With r2SCAN, we obtain for Cu2MnSb in P4/mmm an imaginary part of the interband dielectric function at 3 eV of 13 and an imaginary part of the interband dielectric function at 5 eV of 7.6.
With r2SCAN, we obtain for Lu6Cu23 in Fm-3m an imaginary part of the interband dielectric function at 0.5 eV of 132, an imaginary part of the interband dielectric function at 0.75 eV of 67, an imaginary part of the interband dielectric function at 1 eV of 52, an imaginary part of the interband dielectric function at 1.25 eV of 24, an imaginary part of the interband dielectric function at 1.5 eV of 16 and an imaginary part of the interband dielectric function at 2 eV of 12.
With r2SCAN, we obtain for Sc4AgInAl2 in R-3m an imaginary part of the interband dielectric function at 0.5 eV of 19, an imaginary part of the interband dielectric function at 0.75 eV of 14, an imaginary part of the interband dielectric function at 1 eV of 24, an imaginary part of the interband dielectric function at 1.25 eV of 28, an imaginary part of the interband dielectric function at 1.5 eV of 28 and an imaginary part of the interband dielectric function at 2 eV of 20.
With r2SCAN, we obtain for ordered SrGa0.25Al0.75 in Pmm2 an imaginary part of the interband dielectric function at 3 eV of 6.3 and an imaginary part of the interband dielectric function at 5 eV of 4.6.
Calculations on Ti2CrNi9 in P4/mmm with r2SCAN yield an imaginary part of the interband dielectric function at 0.5 eV of 36, an imaginary part of the interband dielectric function at 0.75 eV of 31, an imaginary part of the interband dielectric function at 1 eV of 42, an imaginary part of the interband dielectric function at 1.25 eV of 49, an imaginary part of the interband dielectric function at 1.5 eV of 45 and an imaginary part of the interband dielectric function at 2 eV of 47.
Calculations on RuPdIn2 in P4/mmm with r2SCAN yield an imaginary part of the interband dielectric function at 3 eV of 9.6 and an imaginary part of the interband dielectric function at 5 eV of 8.1.
Calculations on La3Pt2Cu2Ge4 in Immm with r2SCAN yield an imaginary part of the interband dielectric function at 3 eV of 9.6 and an imaginary part of the interband dielectric function at 5 eV of 8.5.
With r2SCAN, we obtain for Rb2CaNpO6 in Fm-3m an imaginary part of the interband dielectric function at 3 eV of 4.1 and an imaginary part of the interband dielectric function at 5 eV of 1.4.